{"formula": "TiMoN2", "sg": "P-6m2", "case": "neutral Mo vacancy, 36-atom cell, from the pure elements", "xc": "PBE", "defect formation enthalpy ΔHf [eV]": 2.74}
{"formula": "PbCdSeTe", "sg": "R3m", "case": "neutral V_{Pb}, 28-atom supercell at -0.5% equibiaxial strain parallel to (0001), pure elements as reservoirs", "xc": "PET-MAD-S 1.6 (machine-learned potential)", "defect formation enthalpy ΔHf [eV]": 1.57}
{"formula": "Si2GeSn", "sg": "R3m", "case": "neutral Ge interstitial, 52-atom cell, from the pure elements", "xc": "PBE", "remark": "doubtful", "defect formation enthalpy ΔHf [eV]": 2.66}
{"formula": "ordered InP₀.₈Sb₀.₂", "sg": "Cm", "case": "neutral V_{P} (site 1 of 4), supercell size: 30 atoms, reference: pure elements", "xc": "PBE+D3(BJ)", "remark": "doubtful: it includes the strain energy of another functional's geometry", "defect formation enthalpy ΔHf [eV]": 2.39}
{"formula": "Pb₂AlNbO₆", "sg": "P4/mmm", "case": "neutral V_{O} (next to 2 Al), supercell size: 30 atoms, reference: pure elements", "xc": "PW91", "remark": "doubtful: it includes the strain energy of another functional's geometry", "defect formation enthalpy ΔHf [eV]": 4.87}
{"formula": "zinc-blende SiGe", "sg": "F-43m", "case": "neutral Ge vacancy, 32-atom cell, Ge-rich", "xc": "LDA", "remark": "doubtful: it includes the strain energy of another functional's geometry", "defect formation enthalpy ΔHf [eV]": 4.03}
{"formula": "gahnite (ZnAl₂O₄)", "case": "neutral Liᵢ, supercell size: 28 atoms, reference: pure elements", "xc": "WC", "remark": "doubtful: it includes the strain energy of another functional's geometry", "defect formation enthalpy ΔHf [eV]": 3.21}
{"formula": "Ta₂O₅", "sg": "Cmmm", "case": "neutral V_{O} (site 2 of 3), Ta-rich environment, 28 atoms per supercell", "xc": "PBEsol", "defect formation enthalpy ΔHf [eV]": 1.83}
{"formula": "LaYAl₂O₆", "sg": "R32", "case": "neutral Y_{Al}, supercell size: 40 atoms, reference: pure elements", "xc": "PBE", "defect formation enthalpy ΔHf [eV]": 1.25}
{"formula": "SnPt2Te6", "sg": "P-3m1", "case": "neutral Sn vacancy, 36-atom cell, from the pure elements", "xc": "PET-MAD-S 1.6 (machine-learned potential)", "defect formation enthalpy ΔHf [eV]": 2.34}
{"formula": "Na4CaCS", "sg": "P-6m2", "case": "neutral Ca vacancy, 28-atom cell, from the pure elements", "xc": "PET-MAD-S 1.6 (machine-learned potential)", "defect formation enthalpy ΔHf [eV]": 1.11}
{"formula": "HfWN₂", "sg": "P6̄m2", "case": "neutral Oᵢ, supercell size: 36 atoms, reference: pure elements", "xc": "BLYP", "remark": "doubtful: it includes the strain energy of another functional's geometry", "defect formation enthalpy ΔHf [eV]": 2.70}